DFT results

crystal & symmetry & method & result \\
\hline
Cr2YLiO8 & I-4m2 & r²SCAN & conduction-band density-of-states effective mass 1.2 m_0; N_c at 300 K 3.4e+19 cm⁻³; energy difference between the first and second conduction bands 0.41 eV; hole effective mass m_p* 4.8 m_0; m_dh* 5.7 m_0; valence band effective density of states N_v at 300 K 3.4e+20 cm⁻³ \\
NbAmNaKO5 & P4/nmm & r²SCAN & maximum local spin magnetic moment μ_spin within a sphere 5.54 Bohr magnetons \\